## Ru(0001) bearing 6.0 terrace Cl per nm², etch step *RuO + *Cl → RuOCl(g) (the Ru is an adatom, and takes Cl from the terrace), 1.01 nm² cell
RPBE//r2SCAN+rVV10 results
remark: not checked against measurements; other bonds change too; the product is barely a minimum
reaction energy excluding product desorption: -0.03 eV

## the reaction acac* + HCOOH* → Hacac* + HCOO* on Mo(110), Hacac: acetylacetone (enol), acac: acetylacetonate
rev-vdW-DF2 results
remark: not checked against measurements
reaction energy with each species adsorbed separately: 0.10 eV

## the reaction acac* + NH3* → Hacac* + NH2* on Ir(211), Hacac: acetylacetone (enol), acac: acetylacetonate
RPBE//rev-vdW-DF2 results
remark: not checked against measurements
reaction energy with each species adsorbed separately: 0.14 eV

## amorphous SiO2 surface with an OH density of 4.1 nm⁻², reaction O-H* + PH2(tBu) → O-PH(tBu)* + H2 (PH2(tBu) = (tert-butyl)phosphine), 1.45 nm² cell
ωB97M-V//r2SCAN+rVV10 results
remark: not checked against measurements; one patch of a glass that a learned potential made; the slab has a lower form
energy change of reaction from isolated reactants to adsorbed products: -0.45 eV
overall reaction energy, separated reactants to separated products: -0.38 eV
byproduct desorption energy, E_des: 0.07 eV